{"compound": "In₂GaAlN₂P₂", "space_group": "#1", "method": "MACE-MPA-0 (machine-learned potential)", "volume [Å³/atom]": 17.7}
{"compound": "HfTiV₁₀", "space_group": "#12", "method": "PET-OMAD-S (machine-learned potential)", "volume [Å³/atom]": 13.9}
{"compound": "NbP2", "space_group": "C2/m", "method": "DFT-r2SCAN", "volume [Å³/atom]": 16.0}
{"compound": "TiZrNiSi₃", "space_group": "#6", "method": "DFT-r2SCAN", "volume [Å³/atom]": 15.1}
{"compound": "ZrRuGe", "space_group": "Pnma", "method": "PET-OMat-S (machine-learned potential)", "volume [Å³/atom]": 17.0}
{"compound": "MgZnS₂", "space_group": "#31", "method": "DFT-r2SCAN", "volume [Å³/atom]": 21.1}
{"compound": "MgRuCoGe", "space_group": "#216", "method": "DFT-r2SCAN", "volume [Å³/atom]": 12.9}
{"compound": "BaSr5Sn2Te8", "space_group": "Amm2", "method": "PET-OMAD-S (machine-learned potential)", "volume [Å³/atom]": 35.9}
{"compound": "Ti₃Pt₅Ag₄", "space_group": "#8", "method": "DFT-PBEsol", "volume [Å³/atom]": 15.7}
{"compound": "SrPdSn", "space_group": "P-62m", "method": "PET-OMAD-S (machine-learned potential)", "volume [Å³/atom]": 23.6}
{"compound": "PbSnS₂", "space_group": "#12", "method": "DFT-PBEsol", "remark": "doubtful: it relaxed to a cell whose proportions differ from the given one's by over 8%", "volume [Å³/atom]": 24.6}
{"compound": "Ca₂CdAsBi", "space_group": "#36", "method": "DFT (LDA)", "volume [Å³/atom]": 26.7}
{"compound": "ScAgAs2", "space_group": "P4/nmm", "method": "DFT-r2SCAN", "volume [Å³/atom]": 18.7}
{"compound": "Ba₂PdAg₃Ga₄", "space_group": "#115", "method": "DFT-PBEsol", "volume [Å³/atom]": 22.1}
{"compound": "Li₂AlGaTe₄", "space_group": "#82", "method": "PET-MAD-S 1.6 (machine-learned potential)", "volume [Å³/atom]": 30.0}
{"compound": "TiCu₂F₈", "space_group": "#164", "method": "mBEEF", "volume [Å³/atom]": 12.1}